First-principles data

According to vdW-DF-C09, Cr2MnMo3V6 (Cmmm) (remark: doubtful: it includes the strain energy of another functional's geometry) has a formation energy referenced to the P4/mmm phases of V2MoCr and V2MoMn of -5.909 meV per atom.